crystal & space group & functional & shear modulus [GPa] & Young's modulus [GPa] & observed \\
\hline
VW2Co intermetallic & P4/mmm, no. 123 & GGA-PBEsol & 82 & 222 & - \\
A15 W3Si & - & r²SCAN & 154 & 394 & - \\
alpha-Si3N4 & P31c & r²SCAN & 145 & 362 & Young's modulus = 310 GPa (α, ceramic); Si3N4 (β, P63/m): shear modulus = 120 GPa (ceramic, sintered with 2 wt% Al2O3 and 6 wt% Y2O3, over 99.5% dense) \\
BeGa2SiAs4 & I-42m, no. 121 & r²SCAN & 54 & 132 & - \\
hafnium tantalum nitride HfTa3N6 & P21/m, no. 11 & r²SCAN & 150 & 386 & - \\
CaThB2N4 & R32, no. 155 & r²SCAN & 63 & 168 & - \\
Na3CuTa4O12 & P42/nmc & r²SCAN & 108 & 267 & - \\
nickel zinc arsenide NiZnAs & F-43m, no. 216 & GGA-PBEsol & 30 & 84 & - \\
titanium tantalum carbide TiTaC & Pnma, no. 62 & r²SCAN & 140 & 347 & - \\
Ti6AuIn intermetallic & Pm-3, no. 200 & r²SCAN & 72 & 181 & - \\
ordered CaTe0.125S0.875 & Fm-3m, no. 225 & r²SCAN & 40 & 97 & - \\
W2Mo2Re intermetallic & I4/mmm, no. 139 & GGA-PBEsol & 141 & 369 & - \\
γ′-trinickel aluminide & - & r²SCAN & 102 & 261 & shear modulus = 77.3 GPa (L1_2), Young's modulus = 203.1 GPa (L1_2) \\
Be2SiC2 & P42/nmc & r²SCAN+rVV10 & 206 & 461 & - \\
SrNiO3 (strontium nickelate) & Pnma, no. 62 & r²SCAN & 51 & 130 & - \\
NbS (niobium monosulfide) & P-6m2, no. 187 & r²SCAN & 106 & 269 & - \\
Mn3Ni4Al & Im-3m & r²SCAN & 48 & 130 & - \\
PrNi4Ga & Cmmm & r²SCAN & 64 & 167 & - \\
ThCr2Si2-type LaCo2Si2 & I4/mmm & r²SCAN & 75 & 184 & - \\
TeO3 & P321 & r²SCAN+rVV10 & 118 & 279 & - \\
LuAl & Pm-3m & r²SCAN & 42 & 106 & - \\
niobium cobalt silicide Nb8CoSi3 & P4/mcc, no. 124 & r²SCAN & 117 & 294 & - \\
LaRhSiO & P4/nmm, no. 129 & r²SCAN & 50 & 129 & - \\
Ti4Ta9V5Ge6C12 & P3m1, no. 156 & r²SCAN & 131 & 328 & - \\